CaAgAsO4 [I-4], (100) surface, 13.9 Å film by HSE => valence band maximum below the vacuum level 6.86 eV
CaAg2GeF8 [Cmmm], (010) surface, 3.8 Å film by DFT-LDA => valence band maximum below the vacuum level 6.65 eV
Cd2Zn2Se3Te(11-20) surface [#160], 6.3 Å thick by r²SCAN => valence band maximum below the vacuum level 5.74 eV
SrLaAsS [R3m], (11-20) surface, 6.5 Å film by N12-SX => valence band maximum below the vacuum level 3.55 eV